Calculated properties

compound & symmetry & system & method & remark & result & experimental value \\
\hline
hexagonal Al$_5$HfMg$_2$B$_4$ & P$\bar{6}$m2, no. 187 & - & r²SCAN & - & mean atomic volume 14 Å^3/atom & - \\
trigonal K$_2$SeF$_6$ & P$\bar{3}$m1, no. 164 & - & r²SCAN & - & net magnetization 0.0 μB per atom & - \\
Nb2O5 & C2 & - & r²SCAN & - & ΔH$_f$ -2.9 eV atom⁻¹ & Nb2O5 (phase not stated): formation enthalpy -455.2 kcal/mol (298 K, combustion calorimetry) \\
Sc2Se3 & Fddd & - & r²SCAN & - & ρ$_{calc}$ 4.48 g cm⁻³; energy relative to competing phases -100 meV per atom; E$_{coh}$ per atom 5.10 eV atom⁻¹ & density 4.55 g/cm³ (Sc2S3 type, orthorhombic, 298 K), cohesive energy 4.91 eV per atom (heats of formation) \\
RuB & P-6m2 & - & r²SCAN & - & average C$_{abs}$/V of a small sphere in water (λ = 700–1350 nm) 6.1 μm² per μm³; average C$_{abs}$/V of a small sphere in water (λ = 400–700 nm) 12.7 μm² per μm³ & - \\
Cr2SeCl2 & P63/mmc & - & r²SCAN+rVV10 & - & ρ$_{calc}$ 4.09 g cm⁻³; energy relative to competing phases 31 meV per atom; E$_{coh}$ per atom 3.69 eV atom⁻¹; total DOS at the Fermi energy 0.32 per eV per atom & - \\
monoclinic BiNaO$_2$ & C2/c, no. 15 & - & r²SCAN & - & optical dielectric constant calculated with r2SCAN 4.92 & - \\
rhombohedral CsAlC$_2$O$_6$ & R$\bar{3}$, no. 148 & - & HSE & - & mean atomic volume 13 Å^3/atom & - \\
Zn3Se2Br2 & Pmc21 & - & HSE06+D3 & - & computed band gap E$_g$ 3.0 eV & - \\
Hg2Ge2O5 & C2 & - & r²SCAN & - & computed Kane energy E$_P$ of the lowest direct interband transition 2.98 eV & - \\
Hf2Be2Zn & Cmmm & - & r²SCAN & - & ΔH$_f$ -0.2 eV atom⁻¹ & - \\
Ti3Fe3BP2 & P-62m & - & r²SCAN & - & ΔH$_f$ -0.9 eV atom⁻¹ & - \\
ThGe & Fm-3m & - & r²SCAN, from the optical spectrum & - & plasma frequency ω$_p$ of the free electrons 1.70 eV & - \\
CaMgFeH6 & F-43m & - & PBE, for one domain at 0 K & - & abs(d$_{33}$) 0.0 pC/N & - \\
PtO2 & Fd-3m & - & r²SCAN & - & ΔH$_f$ -0.6 eV atom⁻¹ & PtO2 (phase not stated): formation enthalpy -133.98 kJ/mol, or -0.46287 eV/atom (298 K) \\
Cs3PdClF4 & Cmcm & - & r²SCAN+rVV10 & - & net magnetization 0.0 μB per atom & - \\
tetragonal CdMgGeSe$_4$ & I$\bar{4}$, no. 82 & - & r²SCAN & without LO-TO splitting & maximum zone-center phonon frequency (no LO-TO splitting) 296 cm⁻¹ & - \\
tetragonal TlKCl$_2$ & I4/mmm, no. 139 & - & r²SCAN & - & optical dielectric constant calculated with r2SCAN 3.74 & - \\
tetragonal Tl$_2$Hg$_2$Ba & P4/nmm, no. 129 & - & GGA-PBEsol & - & net magnetization 0.0 μB per atom & - \\
Ac2O2Te & I4/mmm & temperature: 300, carriers: holes, doping: 19 & AMSET in r²SCAN with spin-orbit coupling & - & AMSET hole drift mobility at T = 300 K 18 cm2/V·s; AMSET thermopower at 300 K for 10¹⁹ cm⁻³ hole doping 265 μV K⁻¹; peak thermoelectric power factor (PF) for holes calculated with AMSET at 300 K 7.9 μW/(cm K²) & - \\
Sr2OsH6 & Fm-3m & - & r²SCAN+D3 & - & ΔH$_f$ -0.7 eV atom⁻¹ & - \\
Lu2SiCl2 & R-3m & - & HSE & - & computed band gap E$_g$ 0.2 eV & - \\
RbTlBr2 & Fm-3m & - & G0W0 with spin-orbit coupling & - & computed band gap E$_g$ 5.0 eV & - \\
rhombohedral SnBeAc$_2$O$_6$ & R$\bar{3}$, no. 148 & - & r²SCAN & - & electron density-of-states effective mass 0.44 mₑ; m*$_e$ along the lightest axis 0.43 mₑ; heaviest principal electron mass 0.45 mₑ; vertical energy gap from the conduction band edge to the next band up 0.41 eV; hole DOS mass 8.25 mₑ; minimum eigenvalue of the hole effective-mass tensor 0.97 mₑ & - \\
hexagonal Ir$_3$UB$_2$ & P6/mmm, no. 191 & - & r²SCAN+rVV10 & - & ħω_p (max) 5.75 eV; ω$_p$,max/ω$_p$,mid 2.0 & - \\
hexagonal ScCl$_3$ & P6$_3$/mcm, no. 193 & - & r²SCAN & - & ε$_s$ 6 & - \\
orthorhombic CaNaSb & Pnma, no. 62 & temperature: 300 & Boltzmann equation in PET-MAD (on a structure that the potential relaxed and DFT didn't) & - & MLIP-BTE ⟨κ$_{lat}$⟩ at 300 K 1.90 W/m·K; lattice thermal conductivity along the most conductive direction at 300 K from the Boltzmann transport equation with a machine-learned potential 2.00 W/m·K; smallest principal value of the MLIP-based BTE lattice thermal conductivity tensor at 300 K 1.80 W/m·K; max-to-min anisotropy ratio of the phonon thermal conductivity at 300 K from BTE calculations with a machine-learned force field 1.13; directionally averaged lattice thermal conductivity κ$_L$ of the isotopically pure crystal at 300 K from the phonon BTE with an ML potential 1.90 W/m·K; phonon ⟨Γ/ω⟩ at 300 K (MLIP, BTE) 1.9 % & - \\
Ca7GeN6 & Pbcn & - & r²SCAN & - & ε$_∞$ 5.58; minimum optical vibrational frequency 74 cm⁻¹; highest zone-centre vibrational frequency including the LO shift 715 cm⁻¹; reciprocal effective permittivity for polarons (1/ε∞ − 1/ε0) 0.126 & - \\
orthorhombic ZrSe$_3$ & Cmcm, no. 63 & - & r²SCAN+rVV10 & - & net magnetization 0.0 μB per atom & - \\
CuHgAlBr6 & C2 & - & r²SCAN+D4 & - & ρ$_{calc}$ 4.66 g cm⁻³; energy relative to competing phases 15 meV per atom & - \\
cubic perovskite MgCsH$_3$ & - & - & r²SCAN & - & ΔH$_f$ -0.3 eV atom⁻¹ & - \\
LuMgAlC2 & P3m1 & - & r²SCAN & - & ΔH$_f$ -0.3 eV atom⁻¹ & - \\